According to r2SCAN, the Σ65 (810)[001] symmetric tilt grain boundary in fcc Al (remark: not checked against measurements) has a work of separation from the relaxed surface energies of the pristine crystal of 1.63 J/m² and a single-crystal cleavage work parallel to the boundary planes of 2.22 J/m².

According to r2SCAN, the Σ43 (335)[1-10] symmetric tilt grain boundary in diamond-cubic Si (remark: not checked against measurements; may depend on the cell's size) has a work of separation from the relaxed surface energies of the pristine crystal of 2.72 J/m².

According to r2SCAN, the (11-21) twin boundary in WC-type MoP (remark: not checked against measurements) has a work of separation from the relaxed surface energies of the pristine crystal of 3.88 J/m² and a single-crystal cleavage work parallel to the boundary planes of 4.98 J/m².